Simulation summary

Crystal, Space group, Case, Method, Remark, Result
monoclinic AlAgNaF6, No. 5, -, PBEsol, doubtful: two programs disagree under PBEsol, electronic density of states near the Fermi level (within about 0.2 eV) 0.742 states/eV per atom
tetragonal ZnSrAsF, No. 129, -, r²SCAN, without LO-TO splitting, top zone-centre optical mode 296 cm^-1
hexagonal CdCsP, No. 187, -, rSCAN, -, computed minimum direct band gap 0.671 eV
Ga2AlP3, I-4m2, +3% biaxial strain in the (001) plane, rSCAN, -, computed minimum direct band gap 1.628 eV
cubic IrNaRb2O6, No. 225, -, evGW0@PBEsol, -, computed minimum direct band gap 1.880 eV; median energy of optical excitations 3.472 eV
D0a Cu3Ti, -, -3% strain applied along the [010] axis, HSE06, -, softest optical mode frequency at q = 0 (negative if unstable) 88.23 cm^-1
orthorhombic Cd4BeSe3Te2, No. 44, lattice fixed to that of BeZn4Se3Te2, r²SCAN, -, mean distance to the closest neighbouring atom 2.456 Å; average distance from the Cd site to its 4 nearest neighbors 2.552 Å
tetragonal CuScMg, No. 107, -, PBEsol, without LO-TO splitting, top zone-centre optical mode 254 cm^-1
tetragonal In4Ge2TeS, No. 82, -, GW (G0W0@HSE06), -, computed bandgap energy 0.52 eV
tetragonal AgCsS, No. 129, -, HSE06, -, computed minimum direct band gap 1.864 eV
Rb3As, Fm-3m, -, PBEsol, -, computed minimum direct band gap 0.603 eV
rhombohedral BiNa2KBr6, No. 146, +0.8% biaxial strain parallel to (0001), PBEsol, -, average volume per atom 33.6 Å^3/atom